r²SCAN with independent particles and HSE06's gap, at 589 nm run on Na2CaP4O12 (#125), gap: HSE06, wavelength: 589, thickness: 500 finished: refractive index at 589 nm (for photon energies below the direct gap) = 1.58, optical birefringence at λ = 589 nm (provided ħω is below the direct bandgap) = 0.015
r²SCAN+U with independent particles and r²SCAN+U's gap, at 589 nm run on SrCo2(PO4)2 (#147), gap: own, wavelength: 589, thickness: 500 finished: refractive index at 589 nm (for photon energies below the direct gap) = 1.682, optical birefringence at λ = 589 nm (provided ħω is below the direct bandgap) = 0.012
r²SCAN with independent particles and HSE06's gap, at 589 nm run on hexagonal YGaO3 (P63cm), gap: HSE06, wavelength: 589, thickness: 500 finished: refractive index at 589 nm (for photon energies below the direct gap) = 1.94, optical birefringence at λ = 589 nm (provided ħω is below the direct bandgap) = 0.007
r²SCAN with independent particles and G0W0's gap, at 589 nm run on Mg5Te4S (I-4m2), gap: G0W0, wavelength: 589, thickness: 500 finished: refractive index at 589 nm (for photon energies below the direct gap) = 2.20, optical birefringence at λ = 589 nm (provided ħω is below the direct bandgap) = 0.024
r²SCAN+U with independent particles and HSE06's gap, at 589 nm run on spinel CdFe2O4 (Fd-3m), gap: HSE06, wavelength: 589, thickness: 30 finished: refractive index at 589 nm (for photon energies below the direct gap) = 2.28, optical birefringence at λ = 589 nm (provided ħω is below the direct bandgap) = 0.002
r²SCAN with independent particles and G0W0's gap, at 589 nm run on AgSbSiO5 (#52), gap: G0W0, wavelength: 589, thickness: 500 finished: refractive index at 589 nm (for photon energies below the direct gap) = 1.724, optical birefringence at λ = 589 nm (provided ħω is below the direct bandgap) = 0.025
r²SCAN with independent particles and HSE06's gap, at 589 nm run on Sr2B2O5 (#14), gap: HSE06, wavelength: 589, thickness: 500 finished: refractive index at 589 nm (for photon energies below the direct gap) = 1.65, optical birefringence at λ = 589 nm (provided ħω is below the direct bandgap) = 0.072
r²SCAN with independent particles and HSE06's gap, at 589 nm run on Ti(SeO3)2 (P21/c), gap: HSE06, wavelength: 589, thickness: 500 finished: refractive index at 589 nm (for photon energies below the direct gap) = 2.104, optical birefringence at λ = 589 nm (provided ħω is below the direct bandgap) = 0.209
r²SCAN+U with independent particles and r²SCAN+U's gap, at 589 nm run on murdochite-type Ni6MnO8, gap: own, wavelength: 589, thickness: 200 finished: refractive index at 589 nm (for photon energies below the direct gap) = 2.51, optical birefringence at λ = 589 nm (provided ħω is below the direct bandgap) = 0.017
r²SCAN with independent particles and HSE06's gap, at 589 nm run on tetragonal CaTiO3, gap: HSE06, wavelength: 589, thickness: 500 finished: refractive index at 589 nm (for photon energies below the direct gap) = 2.32, optical birefringence at λ = 589 nm (provided ħω is below the direct bandgap) = 0.002
r²SCAN with independent particles and HSE06's gap, at 589 nm run on jeppeite (K2Ti6O13), gap: HSE06, wavelength: 589, thickness: 500 finished: refractive index at 589 nm (for photon energies below the direct gap) = 2.17, optical birefringence at λ = 589 nm (provided ħω is below the direct bandgap) = 0.119
r²SCAN with independent particles and HSE06's gap, at 589 nm run on SrTi2O5 (#63), gap: HSE06, wavelength: 589, thickness: 500 finished: refractive index at 589 nm (for photon energies below the direct gap) = 2.255, optical birefringence at λ = 589 nm (provided ħω is below the direct bandgap) = 0.063
r²SCAN with independent particles and HSE06's gap, at 589 nm run on Bi2MoO6 (Pca21), gap: HSE06, wavelength: 589, thickness: 500 finished: refractive index at 589 nm (for photon energies below the direct gap) = 2.472, optical birefringence at λ = 589 nm (provided ħω is below the direct bandgap) = 0.111
r²SCAN+rVV10 with independent particles and HSE06's gap, at 589 nm run on rhombohedral FeF3 (#167), gap: HSE06, wavelength: 589, thickness: 500 finished: refractive index at 589 nm (for photon energies below the direct gap) = 1.65, optical birefringence at λ = 589 nm (provided ħω is below the direct bandgap) = 0.021
r²SCAN with independent particles and G0W0's gap, at 589 nm run on brookite TiO2 (Pbca), gap: G0W0, wavelength: 589, thickness: 500 finished: refractive index at 589 nm (for photon energies below the direct gap) = 2.44, optical birefringence at λ = 589 nm (provided ħω is below the direct bandgap) = 0.090
r²SCAN with independent particles and HSE06's gap, at 589 nm run on SnNb2O6 (#15), gap: HSE06, wavelength: 589, thickness: 500 finished: refractive index at 589 nm (for photon energies below the direct gap) = 2.60, optical birefringence at λ = 589 nm (provided ħω is below the direct bandgap) = 0.321